Simulation summary

[r²SCAN+D3(BJ)] trigonal PbGe3C2 (P3m1), (11-20)-plane biaxial strain: -2.25%, cell clamped out of plane: density of states within about 0.2 eV of the Fermi level = 0.101 states/eV per atom
[r²SCAN+D3(BJ)] beta-zirconium monosilicide (Cmcm), -3% uniaxial strain parallel to [001]: density of states within about 0.2 eV of the Fermi level = 0.239 states/eV per atom, mean Fermi velocity = 5.399 10⁵ m/s, energy relative to the unstrained cell = 10.72 meV/atom, uniaxial stress, positive in tension = -6.711 GPa